According to HSE06, MgCd2Be2Te5 (I-4m2) (+2.25% shear strain between [001] and [110]) has a calculated band gap of 2.44 eV.
At the MGGAC level, Fr2RbK3H6 (Cm) (remark: doubtful) shows a m_e* of 0.54 m₀.
According to PBEsol, Na2CdSiS2Se2 (Fmm2) has an average volume per atom of 25.7 Å³ per atom.
According to rVV10, alpha-MoO3 has a lowest ω_opt(Γ) (< 0 if imaginary) of 48.98 cm⁻¹.
According to r2SCAN, Pt2AgCu5 (P4/mmm) has an average volume per atom of 13.2 Å³ per atom.
According to HSE06+D3, COS (R3m) has an average volume per atom of 22.9 Å³ per atom.
At the rVV10 level, SnSeTe (P-3m1) shows a mean density of states in a window of roughly ±0.2 eV centred on E_F of 0.658 states/eV per atom.
According to DD-RSH-CAM+SOC, BiSbTi4O11 (Cm) has a calculated band gap of 3.81 eV.